Q: What does LDA (VWN) give for GaIn$_{2}$SeTe$_{2}$ (space group Immm) (+3% uniaxial strain along [010])?
A: The calculated VBM–CBM gap is 0.00 eV.

Q: What does GLLB-SC give for N$_{8}$SiZr$_{5}$ (space group R$\bar{3}$m) (at 10 GPa)?
A: The calculated VBM–CBM gap is 2.08 eV.